crystal & space group & method & remark & net magnetic moment μ [Bohr magnetons per atom] \\
\hline
tungsten sulfoselenide & P$\bar{3}$m1 & r²SCAN+D4 & - & 0.00 \\
Cu$_2$NiO$_3$ & Pmmn & r2SCAN & - & 0.00 \\
Ba$_2$TiS$_4$ & Pnma & r2SCAN & - & 0.00 \\
TmV$_3$O$_9$ & C2/c & r2SCAN & 4f moments left out & 0.00 \\
Sc5Zr3N8 & R-3m & r2SCAN & - & 0.00 \\
Lu2Mo4O15 & P21/c & r2SCAN & - & 0.00 \\
Mg$_3$Pd$_3$Au$_2$ & Pmmm & r2SCAN & - & 0.00 \\
Mg$_2$Ti$_7$O$_{15}$ & P2$_1$/m & r2SCAN & - & 0.08 \\